DFT results

With r²SCAN, we obtain for the (100) surface plane of ruthenium nickel silicide (RuNiSi₂) in P2₁, monoclinic (4.6 Å thick film) a γ_surf of 2.5 J/m2. Calculations on the NaCl-type sodium hydride (110) surface (6.8 Å thick film) with PET-OMat-S (machine-learned potential) yield a γ_surf of 0.4 J/m2. Calculations on the (0001) surface of VAlBi in P3112 (12.1 Å film) with GGA-PBE (remark: doubtful) yield a γ_surf of 0.6 J/m2. Calculations on the (001) surface of Ga2PAs in C2/m (13.4 Å film) with GGA-PBEsol yield a γ_surf of 1.0 J/m2. Calculations on the (100) surface of BVS4 in I-4 (10.1 Å film) with GGA-PBEsol yield a γ_surf of 0.3 J/m2. Calculations on the zincblende indium phosphide (110) surface (16.6 Å thick film) with PBEsol+D3(BJ) (remark: doubtful: it includes the strain energy of another functional's geometry) yield a γ_surf of 0.9 J/m2. In experiments on it, the surface energy is 0.86 J/m² ((110) face, fracture surface energy). Calculations on the rutile-type silica (100) surface (14.8 Å thick film) with r²SCAN (remark: doubtful: it includes the strain energy of another functional's geometry) yield a γ_surf of 1.4 J/m2. Measurements on SiO2 (amorphous) find a mean surface energy of 0.259 J/m² (296 K, surface in air, HF solution calorimetry). With PET-OMAD-S (machine-learned potential), we obtain for the (001) surface plane of Ru-In compound RuIn₃ in P4₂/mnm, tetragonal (7.2 Å thick film) a γ_surf of 1.4 J/m2. Calculations on the (110) surface plane of In-Al compound InAl₄ in I4/mmm, tetragonal (4.2 Å thick film) with GGA-PBEsol (remark: doubtful: it includes the strain energy of another functional's geometry) yield a γ_surf of 0.9 J/m2. Calculations on the hexagonal nickel antimonide (10-10) surface (10.2 Å thick film) with r²SCAN (remark: doubtful: it includes the strain energy of another functional's geometry) yield a γ_surf of 0.9 J/m2. With MACE-MPA-0 (machine-learned potential), we obtain for the (100) surface plane of yttrium scandium indium nitride (YSc₂In₂N₅) in C2/m, monoclinic (19.0 Å thick film) a γ_surf of 1.5 J/m2. Calculations on the (11-20) surface of SnGeSeTe in R3m (6.4 Å film) with PET-OMAD-S (machine-learned potential) yield a γ_surf of 0.5 J/m2. With MACE-MPA-0 (machine-learned potential), we obtain for the (11-20) surface plane of iridium cobalt silicide (IrCoSi₄) in R-3m, rhombohedral (7.8 Å thick film) a γ_surf of 1.5 J/m2. With GGA-PBE, we obtain for the (11-20) surface of CoVP2 in P63/mmc (4.9 Å film) a γ_surf of 1.8 J/m2. With GGA-PBEsol, we obtain for the (110) surface plane of Fe-Sn compound Fe₃Sn in Fm-3m, cubic (6.3 Å thick film) a γ_surf of 1.8 J/m2. Calculations on the (100) surface of HfTiO4 in I-4m2 (7.8 Å film) with MACE-MPA-0 (machine-learned potential) yield a γ_surf of 0.6 J/m2. With RPBE, we obtain for the (11-20) surface of MgZnSe2 in R3m (4.1 Å film) (remark: doubtful: it includes the strain energy of another functional's geometry) a γ_surf of 0.2 J/m2. With PBE+D4, we obtain for the alpha-bismuth oxide (010) surface in P2₁/c, monoclinic (8.1 Å thick film) (remark: doubtful: it includes the strain energy of another functional's geometry) a γ_surf of 0.6 J/m2. With GGA-PBE, we obtain for the (100) surface plane of Pt-In-Ga compound Pt₃In₅Ga in I-4m2, tetragonal (6.8 Å thick film) a γ_surf of 0.8 J/m2. With SevenNet-0 (machine-learned potential), we obtain for the lutetium tantalate (010) surface in Pc, monoclinic (10.2 Å thick film) a γ_surf of 0.7 J/m2. Calculations on the (001) surface of MnAu2 in I4/mmm (17.2 Å film) with GGA-PBEsol yield a γ_surf of 1.6 J/m2. With PET-MAD-S 1.6 (machine-learned potential), we obtain for the (10-10) surface of Ti2NbAl3 in P-3m1 (7.8 Å film) a γ_surf of 2.1 J/m2. Calculations on the (11-20) surface of MnHgSSe in P3m1 (8.3 Å film) with GGA-PBE (remark: doubtful: it includes the strain energy of another functional's geometry) yield a γ_surf of 0.2 J/m2. With PBE+rVV10L, we obtain for the indium (10-10) surface in P6₃/mmc, hexagonal (5.7 Å thick film) (remark: doubtful: it includes the strain energy of another functional's geometry) a γ_surf of 0.5 J/m2. Experiment gives In (I4/mmm) a mean surface energy of 0.6 J/m².